Calculated properties

crystal & space group & system & theory & remark & result \\
\hline
rhombohedral Mg-Pd-Zn compound Mg₄PdZn₂ & R3̄m, #166 & In_Mg (7-fold site), on 1 of 16 sublattice sites & r2SCAN & - & N(E) within ~0.4 eV of EF 0.316 states/eV per atom \\
(112̄0)-oriented rhombohedral strontium gold nitride Sr₂AuN surface & R3m, #160 & t_film = 5.7 Å & PBEsol & - & EA 2.6 eV \\
(101̄0)-oriented hexagonal Ti₃Zr₃SiAs₂ surface & P6̄2m, #189 & t_film = 12.0 Å & r2SCAN & - & WF 3.6 eV \\
(1 0 0)-oriented tetragonal yttrium zinc nickel germanide YZnNiGe₂ surface & I4̄m2, #119 & t_film = 4.0 Å & HSE06 & doubtful: it includes the strain energy of another functional's geometry & surface energy σ 1.3 J/m^2 \\
triclinic barium strontium chromium fluoride BaSr₂CrF₈ & P1̄, #2 & neutral Cuᵢ, 36-atom host supercell, chemical potentials taken from the elemental phases & PBEsol & - & formation energy 2.9 eV \\
tetragonal CuAg₂AsS₄ & I4̄, #82 & Au_Ag (site 1 of 2), on 1 of 8 sublattice sites & optB88-vdW & - & calculated widest gap in the density of states around EF 0.628 eV; calculated HOMO-LUMO gap 0.124 eV \\
orthorhombic hafnium titanium nickel silicide HfTiNi₂Si₂ & Amm2, #38 & - & r2SCAN & doubtful: two programs disagree under PBEsol & a 3.626 Å; length of lattice vector b 3.508 Å \\
ZrHfS₂Te₂ & - & 2D form & r2SCAN & - & EA 4.9 eV \\
(0 0 1)-oriented orthorhombic perovskite ZnGeO₃ surface & - & t_film = 5.0 Å & HSEsol & - & calculated min. direct gap 3.402 eV \\
Ni8Sb & I4/mmm & (101) surface, 12.9 Å film & HSE06 & - & calculated energy gap 0.0 eV \\
C15 Fe₂Yb & Fd3̄m, #227 & Ni_Fe, on 1 of 16 sublattice sites & PBEsol+SOC & 4f moments left out & N(E) within ~0.4 eV of EF 1.050 states/eV per atom; total spin moment per cell 24.56 μB; highest spin moment of any atom 1.738 μB; magnitude of the largest atomic orbital magnetic moment 0.043 μB \\
monoclinic tin niobium oxide SnNb₂O₆ & C2/c, #15 & - & HSE03 & - & calculated min. direct gap 2.611 eV \\
Fe-Ni compound Fe₄Ni & - & thin (101̄1)-oriented layer, parent-cubic {733} orientation, thickness of about 8 Å, with replacement of the outermost iron by ruthenium & PBEsol & - & magnetization M 1.9 μ_B/atom \\
monoclinic molybdenum germanide Mo₂Ge₃ & C2/m, #12 & neutral Moᵢ, Mo-rich case, periodic cell with 30 atoms & OFR2 & doubtful: it includes the strain energy of another functional's geometry & formation energy 0.4 eV \\
(1 0 0)-oriented tetragonal GaIn₂PSb₂ surface & I4̄m2, #119 & t_film = 6.6 Å & PBEsol & - & surface energy σ 0.5 J/m^2 \\
(1 0 1)-oriented tetragonal Ru-Co-Cu-Al compound Ru₂CoCuAl₂ surface & P4/mmm, #123 & t_film = 8.3 Å & SG4 & doubtful: it includes the strain energy of another functional's geometry & surface energy σ 2.7 J/m^2 \\